Calculated properties

[vdW-DF-cx] SnSi3O6 (space group R3), R3 order with 50% unlike pairs (remark: doubtful: it includes the strain energy of another functional's geometry): total energy with respect to the R3 configuration with 46% unlike-atom pairs = -231.2 meV atom⁻¹
[GGA-PBEsol] Co3WNb (space group #9): D_calc = 11.95 g/cc, mean nearest-neighbor separation = 2.371 Å, a-axis length = 5.240 Å, b lattice parameter = 8.200 Å, unit-cell edge length c = 6.419 Å, ∠(a, c) of the conventional cell = 113.9 deg
[EAM (force field)] L12 AgCu3 (space group #221): longitudinal sound velocity v_l (polycrystalline) = 3.827 km/s, transverse wave speed c_T in a polycrystalline solid = 1.481 km/s, Debye temperature Θ_D from the average sound velocity = 209.7 K
[r²SCAN] KPH (space group #1), -3% uniaxial strain along [100] (remark: doubtful: it relaxed to a cell whose proportions differ from the given one's by over 8%): m_h* (harmonic average over directions) = 1.986 m0, energy relative to the unstrained structure = 1.471 meV atom⁻¹, uniaxial stress (tension positive) = -0.541 GPa
[rVV10] C7H6N4Se3 (space group #2) (remark: doubtful): electron band mass = 1.29 m0
[HSE] Al4GaIn3SbAs7 (space group #6): a-axis length = 7.226 Å, b lattice parameter = 4.161 Å, unit-cell edge length c = 13.84 Å, D_calc = 4.737 g/cc, mean nearest-neighbor separation = 2.512 Å, ∠(a, c) of the conventional cell = 100.2 deg
[HSE] Rh3Fe (space group #194) (remark: not the ground state): net magnetization = 1.19 μ_B/atom
[PET-OMAD-S+D3(BJ) (machine-learned potential)] Ag2TeCl6 (space group #148), -1% biaxial strain in the (11-20) plane: atomic volume = 23.1 A^3/atom
[MACE-MPA-0 (machine-learned potential)] TiCd2O4 (space group #95): lowest optical-branch frequency at the BZ center (negative for an imaginary mode) = 63.09 cm^-1
[PET-OMAD-S (machine-learned potential)] ordered Cs0.5Na0.5Br (space group #129): atomic volume = 37.5 A^3/atom
[SCAN] GaCuMg4 (space group #97), at 4 GPa: average DOS within approximately ±0.2 eV of the Fermi level = 0.338 states/eV per atom
[GGA-PBEsol] AlInNa2Se4 (space group #82): compression modulus = 26 GPa
[vdW-DF2] Sr4Sb2S (space group #139): compression modulus = 32 GPa
[r²SCAN] Ru2Mn2Ti2ZrHf (space group #115) (remark: doubtful): calculated electronic band gap = 0.00 eV
[MEAM (force field)] Al3Pt2 (space group #164), +2.4% uniaxial strain along [0001], other dimensions held: energy relative to the unstrained structure = 7.936 meV atom⁻¹, uniaxial stress (tension positive) = 6.204 GPa
[HSE03+SOC] ZnNaCs2F6 (space group #225), +0.5% biaxial strain in the (111) plane: calculated electronic band gap = 0.00 eV